Computed values

DFT-PBEsol gives O hopping between interstitial positions in fcc Ni (path: the lowest for long-range travel) (remark: a rival form or path lies close; the same calculation in RPBE missed its lab check) a migration volume ΔVm = ∂Em/∂P of -0.2 Å^3, a strain derivative of the migration barrier for biaxial strain in the (111) plane (tensile positive), minimum over orientations of -117 meV/%, a rate of change of the diffusion barrier with equibiaxial tensile strain in the (111) plane, highest value over orientations of 45 meV/% and a strain sensitivity of the diffusion (migration) barrier, ∂Em/∂ε, uniaxial stress along [100], tension positive of 1 meV/%.
DFT (r2SCAN) gives Au hopping between interstitial positions in α-quartz SiO2 (P3221, trigonal) (path: the lowest for long-range travel along one line, charge -1) (remark: a rival form or path lies close; not checked against measurements) a migration volume ΔVm = ∂Em/∂P of -5.3 Å^3, a rate of change of the diffusion barrier with equibiaxial tensile strain in the (001) plane of 36 meV/%, a min. dE_m/dε over orientations (uniaxial stress ∥ [100], tensile ε > 0) of -22 meV/% and a maximum strain derivative of the migration barrier over orientations, uniaxial stress along [100] (tensile strain positive) of 36 meV/%.
RPBE predicts that vacancy-assisted diffusion of substitutional Pd on Al sites in fcc Al (path: the lowest for long-range travel) (remark: a rival form or path lies close; the same calculation in PBEsol missed its lab check) has a migration volume ΔVm = ∂Em/∂P of 5.4 Å^3, a strain derivative of the migration barrier for biaxial strain in the (111) plane (tensile positive), minimum over orientations of -46 meV/%, a rate of change of the diffusion barrier with equibiaxial tensile strain in the (111) plane, highest value over orientations of -9 meV/%, a min. dE_m/dε over orientations (uniaxial stress ∥ [100], tensile ε > 0) of -40 meV/% and a maximum strain derivative of the migration barrier over orientations, uniaxial stress along [100] (tensile strain positive) of 9 meV/%.
DFT-PBEsol predicts that vacancy-assisted diffusion of substitutional In on W sites in bcc W (path: the lowest for long-range travel) (remark: this method missed its lab check) has a migration volume ΔVm = ∂Em/∂P of 0.7 Å^3, a strain derivative of the migration barrier for biaxial strain in the (110) plane (tensile positive), minimum over orientations of -91 meV/%, a rate of change of the diffusion barrier with equibiaxial tensile strain in the (110) plane, highest value over orientations of 76 meV/%, a min. dE_m/dε over orientations (uniaxial stress ∥ [100], tensile ε > 0) of -13 meV/% and a maximum strain derivative of the migration barrier over orientations, uniaxial stress along [100] (tensile strain positive) of 6 meV/%.
hybrid DFT (HSE06) predicts that vacancy-assisted diffusion of substitutional As on N sites in wurtzite GaN (path: the lowest for long-range travel, charge +1) (remark: a rival form or path lies close; not checked against measurements) has a migration volume ΔVm = ∂Em/∂P of 4.5 Å^3, a rate of change of the diffusion barrier with equibiaxial tensile strain in the (001) plane of -92 meV/%, a min. dE_m/dε over orientations (uniaxial stress ∥ [100], tensile ε > 0) of -90 meV/% and a maximum strain derivative of the migration barrier over orientations, uniaxial stress along [100] (tensile strain positive) of 64 meV/%.
DFT-PBEsol predicts that B hopping between interstitial positions in polar orthorhombic HfO2 (Pca21, orthorhombic) (path: the lowest for long-range travel along one line, charge -1) (remark: a rival form or path lies close; not checked against measurements) has a migration volume ΔVm = ∂Em/∂P of 3.8 Å^3, a rate of change of the diffusion barrier with equibiaxial tensile strain in the (001) plane of -8 meV/% and a strain sensitivity of the diffusion (migration) barrier, ∂Em/∂ε, uniaxial stress along [100], tension positive of -11 meV/%.
hybrid DFT (HSE06) gives B hopping between interstitial positions in ZnGaInO4 (P2/m, monoclinic) (with its cations ordered, path: the lowest for long-range travel along one line, charge +3) (remark: a rival form or path lies close; not checked against measurements) a migration volume ΔVm = ∂Em/∂P of 2.8 Å^3, a rate of change of the diffusion barrier with equibiaxial tensile strain in the (001) plane of -23 meV/% and a strain sensitivity of the diffusion (migration) barrier, ∂Em/∂ε, uniaxial stress along [100], tension positive of -32 meV/%.
DFT (r2SCAN) predicts that Al hopping between interstitial positions in c-Si (path: the lowest for long-range travel, charge +1) (remark: a rival form or path lies close; this method missed its lab check) has a migration volume ΔVm = ∂Em/∂P of 1.9 Å^3, a strain derivative of the migration barrier for biaxial strain in the (001) plane (tensile positive), minimum over orientations of -17 meV/%, a rate of change of the diffusion barrier with equibiaxial tensile strain in the (001) plane, highest value over orientations of -13 meV/%, a min. dE_m/dε over orientations (uniaxial stress ∥ [110], tensile ε > 0) of -51 meV/% and a maximum strain derivative of the migration barrier over orientations, uniaxial stress along [110] (tensile strain positive) of 35 meV/%.
hybrid DFT (HSE06) gives vacancy-assisted diffusion of substitutional Ti on Y sites in cubic Y2O3 (Ia-3, cubic) (path: the lowest for long-range travel, charge -2) (remark: a rival form or path lies close; not checked against measurements) a migration volume ΔVm = ∂Em/∂P of 5.3 Å^3, a strain derivative of the migration barrier for biaxial strain in the (001) plane (tensile positive), minimum over orientations of -243 meV/%, a rate of change of the diffusion barrier with equibiaxial tensile strain in the (001) plane, highest value over orientations of 120 meV/%, a min. dE_m/dε over orientations (uniaxial stress ∥ [110], tensile ε > 0) of -161 meV/% and a maximum strain derivative of the migration barrier over orientations, uniaxial stress along [110] (tensile strain positive) of 67 meV/%.
hybrid DFT (HSE06) gives vacancy-assisted diffusion of substitutional Si on In sites in zinc-blende InP (path: the lowest for long-range travel, charge -2) (remark: the same calculation in r2SCAN missed its lab check) a migration volume ΔVm = ∂Em/∂P of -4.2 Å^3, a strain derivative of the migration barrier for biaxial strain in the (001) plane (tensile positive), minimum over orientations of -48 meV/%, a rate of change of the diffusion barrier with equibiaxial tensile strain in the (001) plane, highest value over orientations of 147 meV/%, a min. dE_m/dε over orientations (uniaxial stress ∥ [110], tensile ε > 0) of -24 meV/% and a maximum strain derivative of the migration barrier over orientations, uniaxial stress along [110] (tensile strain positive) of 74 meV/%.
DFT-PBEsol predicts that vacancy-assisted diffusion of substitutional Ru on Ir sites in face-centered cubic Ir (path: the lowest for long-range travel) (remark: a rival form or path lies close; this method missed its lab check) has a migration volume ΔVm = ∂Em/∂P of 3.3 Å^3, a strain derivative of the migration barrier for biaxial strain in the (111) plane (tensile positive), minimum over orientations of -142 meV/%, a rate of change of the diffusion barrier with equibiaxial tensile strain in the (111) plane, highest value over orientations of -99 meV/%, a min. dE_m/dε over orientations (uniaxial stress ∥ [100], tensile ε > 0) of -172 meV/% and a maximum strain derivative of the migration barrier over orientations, uniaxial stress along [100] (tensile strain positive) of 33 meV/%.
DFT (r2SCAN) predicts that Be hopping between interstitial positions in CuAu-I ordered In0.5Ga0.5As (an ordered alloy, path: the lowest for long-range travel within one plane, charge +2) (remark: a rival form or path lies close; not checked against measurements) has a migration volume ΔVm = ∂Em/∂P of 1.4 Å^3, a rate of change of the diffusion barrier with equibiaxial tensile strain in the (001) plane of -11 meV/%, a minimum strain derivative of the migration barrier over orientations, for tensile strain under uniaxial stress along [100] of the tetragonal cell of -20 meV/% and a largest (most positive) strain coefficient of the migration barrier over all orientations, uniaxial tension along tetragonal [100] of 9 meV/%.